r2SCAN+U predicts that Tl₂Fe(SO₄)₂·6H₂O Tutton salt has a ρ of 3.72 g/cm^3 and an E_hull (compound itself excluded from the hull) of -5 meV atom⁻¹.

r2SCAN predicts that SrNiN [Pnma] has a ρ of 5.11 g/cm^3, an E_hull (compound itself excluded from the hull) of -36 meV atom⁻¹, a cohesive energy of 4.40 eV/atom and an electronic DOS g(E_F) of 0.07 per eV per atom.

r2SCAN+rVV10 predicts that ordered BeTe₀.₇₅Se₀.₂₅ [#121] has a ρ of 4.92 g/cm^3, an E_hull (compound itself excluded from the hull) of 22 meV atom⁻¹ and a cohesive energy of 3.78 eV/atom.

r2SCAN gives ZnTiF6 [R-3] a ρ of 3.65 g/cm^3 and a cohesive energy of 4.71 eV/atom.

r2SCAN+U predicts that MgFeGe2O6 [C2/c] has a ρ of 4.79 g/cm^3 and an E_hull (compound itself excluded from the hull) of 9 meV atom⁻¹.

r2SCAN gives SnLaBa [#139] a ρ of 5.41 g/cm^3, an E_hull (compound itself excluded from the hull) of 30 meV atom⁻¹, a cohesive energy of 3.80 eV/atom and an electronic DOS g(E_F) of 0.50 per eV per atom.

r2SCAN gives Ti₈CN₇ [#225] a ρ of 5.36 g/cm^3, an E_hull (compound itself excluded from the hull) of 1 meV atom⁻¹, a cohesive energy of 6.75 eV/atom and an electronic DOS g(E_F) of 0.38 per eV per atom.

r2SCAN predicts that Sr2BN2Cl [Pnma] has a ρ of 3.46 g/cm^3, an E_hull (compound itself excluded from the hull) of -33 meV atom⁻¹ and a cohesive energy of 5.15 eV/atom. Measurements on Sr2BN2Cl (orthorhombic) find a density of 3.48 g/cm³ (X-ray density).

r2SCAN predicts that Na₂O [#225] has a ρ of 2.50 g/cm^3, an E_hull (compound itself excluded from the hull) of -391 meV atom⁻¹ and a cohesive energy of 3.03 eV/atom. In the lab, Na2O (Fm-3m) shows a density of 2.395 g/cm³ and a cohesive energy of 879.04 kJ/mol (atomization enthalpy from thermochemical formation enthalpies).

r2SCAN+rVV10 predicts that RaSbO₂Cl [#63] has a ρ of 6.30 g/cm^3, an E_hull (compound itself excluded from the hull) of -56 meV atom⁻¹ and a cohesive energy of 4.63 eV/atom.

r2SCAN+rVV10 predicts that Ag₃Pr₂CsTe₅ [#63] has a ρ of 6.45 g/cm^3 and an E_hull (compound itself excluded from the hull) of -12 meV atom⁻¹.

r2SCAN gives Mg₃Se₂S [#164] a ρ of 3.73 g/cm^3, an E_hull (compound itself excluded from the hull) of 19 meV atom⁻¹ and a cohesive energy of 3.71 eV/atom.

r2SCAN+rVV10 predicts that orthorhombic TeF₆ has a ρ of 4.17 g/cm^3, an E_hull (compound itself excluded from the hull) of -575 meV atom⁻¹ and a cohesive energy of 3.34 eV/atom. Measurements on TeF6 (phase not stated) find a density of 4.006 g/cm³ (82 K).

r2SCAN+rVV10 predicts that GaAgGeTe₄ [#82] has a ρ of 5.86 g/cm^3, an E_hull (compound itself excluded from the hull) of -11 meV atom⁻¹ and a cohesive energy of 3.10 eV/atom.

r2SCAN gives AlLi₃H₆ [#148] a ρ of 1.03 g/cm^3, an E_hull (compound itself excluded from the hull) of -16 meV atom⁻¹ and a cohesive energy of 2.57 eV/atom. Experimentally, it has a density of 1.02 g/cm³.

r2SCAN+rVV10 predicts that LaRhGe2 [Cmcm] has a ρ of 7.85 g/cm^3, an E_hull (compound itself excluded from the hull) of -10 meV atom⁻¹, a cohesive energy of 5.49 eV/atom and an electronic DOS g(E_F) of 0.44 per eV per atom.

r2SCAN+U gives Co₃BiO₈ [#76] a ρ of 6.10 g/cm^3 and an E_hull (compound itself excluded from the hull) of 189 meV atom⁻¹.

r2SCAN+rVV10 gives hexagonal K₃Sb a ρ of 2.36 g/cm^3, an E_hull (compound itself excluded from the hull) of -67 meV atom⁻¹ and a cohesive energy of 1.94 eV/atom. Experimentally, it has a density of 2.36 g/cm³ (hexagonal, X-ray density).

r2SCAN predicts that YMoB4 [Pbam] has a ρ of 5.96 g/cm^3, an E_hull (compound itself excluded from the hull) of -41 meV atom⁻¹ and a cohesive energy of 6.43 eV/atom.

r2SCAN+rVV10 gives LiSCN [#62] a ρ of 1.85 g/cm^3, an E_hull (compound itself excluded from the hull) of 118 meV atom⁻¹ and a cohesive energy of 4.76 eV/atom.

r2SCAN predicts that Li3Cu2O4 [C2/m] has a ρ of 4.04 g/cm^3, an E_hull (compound itself excluded from the hull) of 8 meV atom⁻¹, a cohesive energy of 4.08 eV/atom and an electronic DOS g(E_F) of 0.26 per eV per atom.

r2SCAN gives U₂YO₆ [#71] a ρ of 9.42 g/cm^3, an E_hull (compound itself excluded from the hull) of 3 meV atom⁻¹ and a cohesive energy of 7.32 eV/atom.

optB86b-vdW predicts that Cu₆BaAs₂ [#123] has a ρ of 7.33 g/cm^3, an E_hull (compound itself excluded from the hull) of 24 meV atom⁻¹ and an electronic DOS g(E_F) of 0.33 per eV per atom.

r2SCAN+rVV10 gives MgBaSe₂ [#63] a ρ of 4.52 g/cm^3, an E_hull (compound itself excluded from the hull) of 28 meV atom⁻¹ and a cohesive energy of 4.27 eV/atom.